DFT results

We ran ωB97M-V//r2SCAN+rVV10 on atomic N adsorbed on α-cristobalite SiO2(101) with 4.9 F per nm² (θ = 0.61 nm⁻²) (remark: not checked against measurements; at best metastable, as a reacted form is lower in r2SCAN+rVV10; a bond of the surface opens) and found that its ΔE_ads (negative means binding) is -0.13 eV and its ΔE_ads relative to ½ N2(g) is 4.88 eV.